Task: estimate the PBEsol + a Boltzmann size-effect model result for Al2Pd (space group Fm-3m, #225) (orientation-averaged, single crystal, diffuse surface scattering (p = 0)) (remark: not checked against measurements; its bulk resistivity comes from a calculation that missed its lab check).
Answer: square-wire resistivity at 295 K (5 nm wide) 21.2 μΩ cm, square-wire resistivity at 295 K (10 nm wide) 13.5 μΩ cm, square-wire resistivity at 295 K (20 nm wide) 9.63 μΩ cm and square-wire resistivity at 295 K (50 nm wide) 7.35 μΩ cm

Q: What does r2SCAN meta-GGA give for Ca_Ge in ordered Ge0.25Si0.75 (space group P-4m2, #115) (alloy with ordered site occupancies) (remark: this charge state isn't settled)?
A: The local moment on the Ca atom (charge +1, in its PAW sphere) is 0.03 μB and the local moment on the Ca atom (charge -1, in its PAW sphere) is 0.04 μB.